At the DFT-PBE level, the (001) facet of tetragonal WMo2 (No. 139) (d_slab = 9.4 Å) shows a work function φ of 3.80 eV. At the DFT-PBE level, the (110) facet of orthorhombic FePd3 (No. 47) (d_slab = 6.7 Å) shows a work function φ of 4.97 eV. At the DFT-PBEsol level, the (11-20) facet of PtCoO2 delafossite (d_slab = 8.4 Å) shows a work function φ of 4.64 eV. When the (110) surface of Al (Fm-3m) is measured, the work function is 4.28 eV (fcc, (110) face). At the WC level, the (110) facet of Al (d_slab = 11.4 Å) shows a work function φ of 4.17 eV.